HfC [Fm-3m, no. 225], stretched along [110], otherwise unconstrained by DFT (r2SCAN) (remark: past the first instability in r2SCAN) => shortest Hf-C distance (among the unstrained crystal's neighbours, at the highest stress) 2.22 Å, longest Hf-C distance (among the unstrained crystal's neighbours, at the highest stress) 2.63 Å